Simulation summary

Calculations on the Si-doped Σ19(331)[1-10] symmetric tilt GB of fcc Al (A = 0.87 nm² per solute) with r2SCAN meta-GGA (remark: not checked against measurements) yield a solute segregation energy at the as-cleaved fracture surface, no redistribution to more stable sites, relative to a substitutional site in bulk Al (negative means attraction to the surface) of -0.28 eV.